First-principles data

crystal  system  method  remark  result
anatase TiO2:Lu (2 Lu replacing Ti, 1 O vacancy, 8-formula-unit cell)  lowest-energy configuration found, relaxed to zero stress, space group P1, parent anatase axes with a ≤ b, single domain at 0 K and constant strain  DFT-LDA  the same calculation in r2SCAN+rVV10 missed its lab check; the anatase cell is probably only metastable; the anatase cell is partly reconstructed  εr along b between E = −1 and +1 MV/cm 20.7; induced polarization along b at 1 MV/cm (stiffer sense) 1.74 μC/cm2; ESD at 1 MV/cm along b (stiffer bias polarity) 0.86 J/cm³; b-axis polarisation at 1 MV/cm relative to zero field (softer sense) 1.76 μC/cm2; energy storage density at 1 MV/cm along b, in the softer direction 0.88 J/cm³
4-formula-unit SrTiO3 perovskite supercell with 1 La substituted for Sr and 1 Al for Ti  +3% biaxially strained (001) film, most favorable arrangement found, P1 structure, a ≤ b in the pseudocubic setting, single-domain fixed-strain response at 0 K  r²SCAN+rVV10 with PBEsol's Born charges and ε∞  this method missed its lab check; for one orientation of the dopants; the cell is polar, so this may be a frozen ferroelectric's response; omits the quantum motion that keeps real SrTiO3 non-polar  relative permittivity normal to the film between −1 and +1 MV/cm 44.2; change in out-of-plane polarization from 0 to 1 MV/cm, for the stiffer sign of the field 3.80 μC/cm2; out-of-plane Wst at 1 MV/cm (stiffer field polarity) 1.89 J/cm³
perovskite polymorph of BaTiO3  (110) epilayer, biaxial strain 0%, SG R3m, pseudocubic a ≤ b, single domain, T = 0 K, const. strain  GGA-PBEsol  the same calculation in r2SCAN+rVV10 missed its lab check; the cell is polar, so this may be a frozen ferroelectric's response  relative permittivity normal to the film between −1 and +1 MV/cm 44.8; change in out-of-plane polarization from 0 to 1 MV/cm, for the stiffer sign of the field 3.45 μC/cm2; out-of-plane Wst at 1 MV/cm (stiffer field polarity) 1.66 J/cm³
perovskite SrTiO3 with 2 substitutional Er_Ti and 1 V_O in 4 formula units  most favorable arrangement found, cell and ions relaxed, space group Pm, pseudo-cubic axes with a ≤ b ≤ c, monodomain fixed-strain response at 0 K  r²SCAN+rVV10 with PBEsol's Born charges and ε∞  this method missed its lab check; omits the quantum motion that keeps real SrTiO3 non-polar  εr along a between E = −1 and +1 MV/cm 25.1; dielectric polarisation induced along a by a 1 MV cm⁻¹ field in the lower-permittivity sense 2.13 μC/cm2; stored energy density at 1 MV/cm along a (stiffer field polarity) 1.02 J/cm³; field-induced polarization along a at 1 MV/cm (softer sense) 2.13 μC/cm2; energy-storage density W at E = 1 MV/cm (E ∥ a, softer sense) 1.08 J/cm³
perovskite polymorph of LaAlO3  single-domain R-3c phase at 0 K, (111) thin film with +2% in-plane biaxial strain, axes apc ≤ bpc ≤ cpc, strain held fixed  DFT-LDA  not checked against measurements  relative permittivity normal to the film between −1 and +1 MV/cm 27.7; field-induced polarization perpendicular to the film at 1 MV/cm 2.37 μC/cm2; volumetric energy storage density (ESD) at 1 MV/cm applied across the film thickness 1.18 J/cm³
(Al, Cl) co-doped rutile TiO2 with 1 Al replacing Ti and 1 Cl replacing O in 16 formula units  energetically preferred among the configurations studied, no residual stress, space group No. 8 (Cm), a ≤ b (ideal rutile host axes), monodomain at 0 K with strain held fixed  r²SCAN+rVV10 with PBEsol's Born charges and ε∞  this method missed its lab check; the rutile cell can't hold a distortion that may lower it; the cell is polar, so this may be a frozen ferroelectric's response; undoped rutile TiO2 comes out much too soft  εr along c between E = −1 and +1 MV/cm 247; P_ind (1 MV/cm, c axis, stiffer polarity) 21.59 μC/cm2; dielectric energy density at 1 MV/cm along the stiffer of the ±c directions 8.91 J/cm³; change in c-axis polarization on applying 1 MV/cm along c with the softer polarity 21.98 μC/cm2; dielectric energy storage density at 1 MV/cm along the more polarizable of the +c and −c directions 9.01 J/cm³
4-formula-unit SrTiO3 perovskite supercell with 1 Zn substituted for Ti and 2 La for Sr  0 K clamped monodomain response, lowest-energy atomic arrangement found, zero-stress geometry in P1, axes apc ≤ bpc ≤ cpc  DFT-LDA  the same calculation in r2SCAN+rVV10 missed its lab check; the cell is polar, so this may be a frozen ferroelectric's response; omits the quantum motion that keeps real SrTiO3 non-polar  εr along a between E = −1 and +1 MV/cm 89.7; dielectric polarisation induced along a by a 1 MV cm⁻¹ field in the lower-permittivity sense 7.29 μC/cm2; stored energy density at 1 MV/cm along a (stiffer field polarity) 3.34 J/cm³; field-induced polarization along a at 1 MV/cm (softer sense) 8.43 μC/cm2; energy-storage density W at E = 1 MV/cm (E ∥ a, softer sense) 3.99 J/cm³
a (100) superlattice of rutile TiO2 and GeO2  1 and 3 cation planes in turn, stress-free, space group P2/m, the ideal rutile cell's axes, single domain at 0 K and fixed strain  r²SCAN+rVV10 with PBEsol's Born charges and ε∞  this method missed its lab check; undoped rutile TiO2 comes out much too soft  k value normal to the layers between fields of ±1 MV/cm 18.7; induced polarization perpendicular to the layers at E = 1 MV/cm 1.56 μC/cm2; energy-storage density W at E = 1 MV/cm (E ⊥ layers) 0.79 J/cm³
perovskite SrTiO3 with 1 Zn for Ti and 1 O vacancy in 4 formula units  lowest arrangement found, stress-free, space group Cm, pseudocubic axes a ≤ b ≤ c, single domain at 0 K and fixed strain  GGA-PBEsol  the same calculation in r2SCAN+rVV10 missed its lab check; the cell is polar, so this may be a frozen ferroelectric's response; omits the quantum motion that keeps real SrTiO3 non-polar  εr along b between E = −1 and +1 MV/cm 113; P_ind along b at 1 MV/cm 9.92 μC/cm2; b-axis energy storage density (ESD) at 1 MV/cm 4.47 J/cm³
(001) TiO2/SiO2 SL (anatase)  2 and 2 cation planes in turn, stress-free, space group P21/m, the ideal anatase cell's axes a ≤ b, single domain at 0 K and fixed strain  GGA-PBEsol  the same calculation in r2SCAN+rVV10 missed its lab check  k value normal to the layers between fields of ±1 MV/cm 10.8; induced polarization perpendicular to the layers at E = 1 MV/cm 0.87 μC/cm2; energy-storage density W at E = 1 MV/cm (E ⊥ layers) 0.43 J/cm³
perovskite polymorph of LaScO3  (111) film at 0% biaxial strain, space group Pnma, pseudocubic axes a ≤ b ≤ c, single domain at 0 K and fixed strain  r²SCAN+rVV10 with PBEsol's Born charges and ε∞  not checked against measurements; functionals give different space groups  relative permittivity normal to the film between −1 and +1 MV/cm 29.6; field-induced polarization perpendicular to the film at 1 MV/cm 2.53 μC/cm2; volumetric energy storage density (ESD) at 1 MV/cm applied across the film thickness 1.25 J/cm³
rutile TiO2 supercell (8 formula units) with 1 Ga and 1 V substituting for Ti atoms  stress-free P1 phase, most stable arrangement tested, ideal rutile frame with a ≤ b, single-domain state at fixed strain and 0 K  DFT-LDA  the same calculation in r2SCAN+rVV10 missed its lab check; the cell is polar, so this may be a frozen ferroelectric's response; undoped rutile TiO2 comes out much too soft  εr along c between E = −1 and +1 MV/cm 71.2; P_ind (1 MV/cm, c axis, stiffer polarity) 6.19 μC/cm2; dielectric energy density at 1 MV/cm along the stiffer of the ±c directions 3.08 J/cm³; change in c-axis polarization on applying 1 MV/cm along c with the softer polarity 6.24 μC/cm2; dielectric energy storage density at 1 MV/cm along the more polarizable of the +c and −c directions 3.11 J/cm³
anatase-phase TiO2 doped with 1 Ti-site and 1 interstitial Mg per 8-formula-unit cell  lowest-energy configuration found, relaxed to zero stress, space group P1, parent anatase axes with a ≤ b, single domain at 0 K and constant strain  DFT-LDA  the same calculation in r2SCAN+rVV10 missed its lab check; the cell is polar, so this may be a frozen ferroelectric's response  εr along a between E = −1 and +1 MV/cm 46.9; dielectric polarisation induced along a by a 1 MV cm⁻¹ field in the lower-permittivity sense 3.88 μC/cm2; stored energy density at 1 MV/cm along a (stiffer field polarity) 1.92 J/cm³; field-induced polarization along a at 1 MV/cm (softer sense) 4.24 μC/cm2; energy-storage density W at E = 1 MV/cm (E ∥ a, softer sense) 2.18 J/cm³
anatase TiO2 with 2 In for Ti and 1 W for Ti in 8 formula units  lowest arrangement found, stress-free, space group P1, the ideal anatase cell's axes a ≤ b, single domain at 0 K and fixed strain  GGA-PBEsol  the same calculation in r2SCAN+rVV10 missed its lab check; seems to include a switch that may be irreversible; the cell is polar, so this may be a frozen ferroelectric's response  εr along b between E = −1 and +1 MV/cm 74.8; induced polarization along b at 1 MV/cm (stiffer sense) 3.89 μC/cm2; ESD at 1 MV/cm along b (stiffer bias polarity) 1.74 J/cm³; b-axis polarisation at 1 MV/cm relative to zero field (softer sense) 9.17 μC/cm2; energy storage density at 1 MV/cm along b, in the softer direction 3.40 J/cm³
rutile TiO2 supercell (8 formula units) with 1 Mg and 1 W substituting for Ti atoms  stress-free P1 phase, most stable arrangement tested, ideal rutile frame with a ≤ b, single-domain state at fixed strain and 0 K  r²SCAN+rVV10 with PBEsol's Born charges and ε∞  this method missed its lab check; seems to include a switch that may be irreversible; the cell is polar, so this may be a frozen ferroelectric's response; undoped rutile TiO2 comes out much too soft  εr along b between E = −1 and +1 MV/cm 150; induced polarization along b at 1 MV/cm (stiffer sense) 9.07 μC/cm2; ESD at 1 MV/cm along b (stiffer bias polarity) 4.62 J/cm³; b-axis polarisation at 1 MV/cm relative to zero field (softer sense) 17.26 μC/cm2; energy storage density at 1 MV/cm along b, in the softer direction 3.67 J/cm³
perovskite SrTiO3 with 1 Al for Ti and 1 Nb for Ti in 8 formula units  lowest arrangement found, stress-free, space group Pm, pseudocubic axes a ≤ b ≤ c, single domain at 0 K and fixed strain  r²SCAN+rVV10 with PBEsol's Born charges and ε∞  this method missed its lab check; the cell is polar, so this may be a frozen ferroelectric's response; omits the quantum motion that keeps real SrTiO3 non-polar  εr along c between E = −1 and +1 MV/cm 148; induced polarization along c at 1 MV/cm 13.03 μC/cm2; volumetric capacitive energy density at 1 MV cm⁻¹ along c 4.79 J/cm³
periodic stack of TiO2 and SiO2 (100) layers sharing one rutile lattice  2 and 1 cation planes in turn, stress-free, space group Pnnm, the ideal rutile cell's axes, single domain at 0 K and fixed strain  DFT-LDA  the same calculation in r2SCAN+rVV10 missed its lab check; undoped rutile TiO2 comes out much too soft  k value normal to the layers between fields of ±1 MV/cm 29.8; induced polarization perpendicular to the layers at E = 1 MV/cm 2.55 μC/cm2; energy-storage density W at E = 1 MV/cm (E ⊥ layers) 1.27 J/cm³
anatase TiO2 with 1 Ca for Ti and 2 Ta for Ti in 16 formula units  lowest arrangement found, stress-free, space group P1, the ideal anatase cell's axes a ≤ b, single domain at 0 K and fixed strain  GGA-PBEsol  the same calculation in r2SCAN+rVV10 missed its lab check; seems to include a switch that may be irreversible; the cell is polar, so this may be a frozen ferroelectric's response  εr along b between E = −1 and +1 MV/cm 86.8; induced polarization along b at 1 MV/cm (stiffer sense) 5.37 μC/cm2; ESD at 1 MV/cm along b (stiffer bias polarity) 2.64 J/cm³; b-axis polarisation at 1 MV/cm relative to zero field (softer sense) 9.82 μC/cm2; energy storage density at 1 MV/cm along b, in the softer direction 2.92 J/cm³
perovskite SrTiO3 with 1 substitutional Mg_Ti and 1 V_O in 4 formula units  most favorable arrangement found, cell and ions relaxed, space group Pm, pseudo-cubic axes with a ≤ b ≤ c, monodomain fixed-strain response at 0 K  DFT-LDA  the same calculation in r2SCAN+rVV10 missed its lab check; the cell is polar, so this may be a frozen ferroelectric's response; omits the quantum motion that keeps real SrTiO3 non-polar  εr along c between E = −1 and +1 MV/cm 121; P_ind (1 MV/cm, c axis, stiffer polarity) 7.52 μC/cm2; dielectric energy density at 1 MV/cm along the stiffer of the ±c directions 3.16 J/cm³; change in c-axis polarization on applying 1 MV/cm along c with the softer polarity 13.65 μC/cm2; dielectric energy storage density at 1 MV/cm along the more polarizable of the +c and −c directions 5.51 J/cm³
a (111) superlattice of perovskite SrTiO3 and LaScO3  3 and 1 cation planes in turn, stress-free, space group P1, pseudocubic axes a ≤ b ≤ c, single domain at 0 K and fixed strain  r²SCAN+rVV10 with PBEsol's Born charges and ε∞  this method missed its lab check; the cell is polar, so this may be a frozen ferroelectric's response; its symmetry isn't settled; omits the quantum motion that keeps real SrTiO3 non-polar  k value normal to the layers between fields of ±1 MV/cm 92.2; polarization induced by 1 MV/cm (normal to the layers, in the stiffer sense) 7.91 μC/cm²; energy density stored at 1 MV/cm (normal to the layers, in the stiffer sense) 3.61 J/cm³; polarization induced by 1 MV/cm (normal to the layers, in the softer sense) 8.24 μC/cm²; energy density stored at 1 MV/cm (normal to the layers, in the softer sense) 4.20 J/cm³
(Sr, F) co-doped rutile TiO2 with 1 Sr replacing Ti and 2 F replacing O in 8 formula units  Imm2 symmetry, lowest in energy of the configurations tested, zero-stress cell, axes as in ideal rutile (a ≤ b), single domain at constant strain and 0 K  r²SCAN+rVV10 with PBEsol's Born charges and ε∞  this method missed its lab check; undoped rutile TiO2 comes out much too soft  εr along b between E = −1 and +1 MV/cm 35.3; induced polarization along b at 1 MV/cm (stiffer sense) 3.02 μC/cm2; ESD at 1 MV/cm along b (stiffer bias polarity) 1.50 J/cm³; b-axis polarisation at 1 MV/cm relative to zero field (softer sense) 3.06 μC/cm2; energy storage density at 1 MV/cm along b, in the softer direction 1.53 J/cm³
anatase polymorph of TiO2 with 1 Dy and 1 Ta incorporated substitutionally at Ti sites for every 8 formula units  lowest-energy configuration found, relaxed to zero stress, space group P1, parent anatase axes with a ≤ b, single domain at 0 K and constant strain  GGA-PBEsol  the same calculation in r2SCAN+rVV10 missed its lab check; functionals disagree on whether it's polar; seems to include a switch that may be irreversible; the cell is polar, so this may be a frozen ferroelectric's response  εr along b between E = −1 and +1 MV/cm 104; induced polarization along b at 1 MV/cm (stiffer sense) 4.84 μC/cm2; ESD at 1 MV/cm along b (stiffer bias polarity) 2.37 J/cm³; b-axis polarisation at 1 MV/cm relative to zero field (softer sense) 13.37 μC/cm2; energy storage density at 1 MV/cm along b, in the softer direction 2.47 J/cm³
anatase-phase TiO2  pseudomorphic (112) layer, biaxial strain ε∥ = -0.5%, C2/c, indexed on the ideal anatase cell with b ≥ a, one domain, constant-strain conditions at 0 K  GGA-PBEsol  the same calculation in r2SCAN+rVV10 missed its lab check  relative permittivity normal to the film between −1 and +1 MV/cm 55.8; field-induced polarization perpendicular to the film at 1 MV/cm 4.85 μC/cm2; volumetric energy storage density (ESD) at 1 MV/cm applied across the film thickness 2.42 J/cm³
4-formula-unit SrTiO3 perovskite supercell with 1 Hf substituted for Ti  (111) film at 0% biaxial strain, space group P1, pseudocubic axes a ≤ b ≤ c, single domain at 0 K and fixed strain  GGA-PBEsol  the same calculation in r2SCAN+rVV10 missed its lab check; for one orientation of the dopants; seems to include a switch that may be irreversible; the cell is polar, so this may be a frozen ferroelectric's response; omits the quantum motion that keeps real SrTiO3 non-polar  relative permittivity normal to the film between −1 and +1 MV/cm 169; change in out-of-plane polarization from 0 to 1 MV/cm, for the stiffer sign of the field 5.93 μC/cm2; out-of-plane Wst at 1 MV/cm (stiffer field polarity) 2.87 J/cm³
anatase polymorph of TiO2 with 1 Sc and 1 Ta incorporated substitutionally at Ti sites for every 8 formula units  lowest-energy configuration found, relaxed to zero stress, space group P-42m, parent anatase axes with a ≤ b, single domain at 0 K and constant strain  GGA-PBEsol  the same calculation in r2SCAN+rVV10 missed its lab check  εr along b between E = −1 and +1 MV/cm 84.2; P_ind along b at 1 MV/cm 7.37 μC/cm2; b-axis energy storage density (ESD) at 1 MV/cm 3.29 J/cm³
anatase polymorph of TiO2 with 1 Mg and 2 Ta incorporated substitutionally at Ti sites for every 16 formula units  lowest-energy configuration found, relaxed to zero stress, space group P-4m2, parent anatase axes with a ≤ b, single domain at 0 K and constant strain  r²SCAN+rVV10 with PBEsol's Born charges and ε∞  this method missed its lab check  εr along b between E = −1 and +1 MV/cm 54.7; P_ind along b at 1 MV/cm 4.75 μC/cm2; b-axis energy storage density (ESD) at 1 MV/cm 2.36 J/cm³
TiO2 (rutile phase, 8-f.u. supercell, 1 Ti replaced with Hf)  (110) film clamped to the lattice of IrO2, space group Imm2, the ideal rutile cell's axes a ≤ b, single domain at 0 K and fixed strain  r²SCAN+rVV10 with PBEsol's Born charges and ε∞  this method missed its lab check; functionals give different space groups; for one orientation of the dopants; the cell is polar, so this may be a frozen ferroelectric's response; undoped rutile TiO2 comes out much too soft  relative permittivity normal to the film between −1 and +1 MV/cm 221; field-induced polarization perpendicular to the film at 1 MV/cm 19.51 μC/cm2; volumetric energy storage density (ESD) at 1 MV/cm applied across the film thickness 9.12 J/cm³
rock-salt MgO  (111) film clamped to the lattice of TiN, space group R-3m, pseudocubic axes a ≤ b ≤ c, single domain at 0 K and fixed strain  r²SCAN+rVV10 with PBEsol's Born charges and ε∞  not checked against measurements; functionals give different space groups; r2SCAN+rVV10 misses the rise in permittivity seen in real (Be,Mg)O films  relative permittivity normal to the film between −1 and +1 MV/cm 9.78; field-induced polarization perpendicular to the film at 1 MV/cm 0.78 μC/cm2; volumetric energy storage density (ESD) at 1 MV/cm applied across the film thickness 0.39 J/cm³
rutile TiO2 supercell (8 formula units) with 1 In and 1 Ta substituting for Ti atoms  energetically preferred among the configurations studied, no residual stress, space group No. 8 (Cm), a ≤ b (ideal rutile host axes), monodomain at 0 K with strain held fixed  DFT-LDA  the same calculation in r2SCAN+rVV10 missed its lab check; functionals give different space groups; seems to include a switch that may be irreversible; the cell is polar, so this may be a frozen ferroelectric's response; undoped rutile TiO2 comes out much too soft  εr along a between E = −1 and +1 MV/cm 211; dielectric polarisation induced along a by a 1 MV cm⁻¹ field in the lower-permittivity sense 16.08 μC/cm2; stored energy density at 1 MV/cm along a (stiffer field polarity) 6.87 J/cm³; field-induced polarization along a at 1 MV/cm (softer sense) 21.16 μC/cm2; energy-storage density W at E = 1 MV/cm (E ∥ a, softer sense) 7.10 J/cm³
perovskite CaHfO3  (001) film at +1% biaxial strain, space group P21/m, pseudocubic axes a ≤ b, single domain at 0 K and fixed strain  GGA-PBEsol  not checked against measurements  relative permittivity normal to the film between −1 and +1 MV/cm 24.5; field-induced polarization perpendicular to the film at 1 MV/cm 2.08 μC/cm2; volumetric energy storage density (ESD) at 1 MV/cm applied across the film thickness 1.04 J/cm³
perovskite polymorph of CaZrO3  monodomain Pnma phase, (110) film biaxially strained by +2%, pseudocubic setting with a ≤ b, fixed-strain response at 0 K  DFT-LDA  not checked against measurements  relative permittivity normal to the film between −1 and +1 MV/cm 30.0; field-induced polarization perpendicular to the film at 1 MV/cm 2.57 μC/cm2; volumetric energy storage density (ESD) at 1 MV/cm applied across the film thickness 1.30 J/cm³
defective CaTiO3 in the perovskite structure with 2 H_int and 1 calcium vacancy per 8-formula-unit cell  0 K clamped monodomain response, lowest-energy atomic arrangement found, zero-stress geometry in P1, axes apc ≤ bpc ≤ cpc  DFT-LDA  the same calculation in r2SCAN+rVV10 missed its lab check; the cell is polar, so this may be a frozen ferroelectric's response; r2SCAN+rVV10 overestimates undoped CaTiO3's permittivity  εr along b between E = −1 and +1 MV/cm 134; induced polarization along b at 1 MV/cm (stiffer sense) 9.41 μC/cm2; ESD at 1 MV/cm along b (stiffer bias polarity) 4.28 J/cm³; b-axis polarisation at 1 MV/cm relative to zero field (softer sense) 14.10 μC/cm2; energy storage density at 1 MV/cm along b, in the softer direction 6.80 J/cm³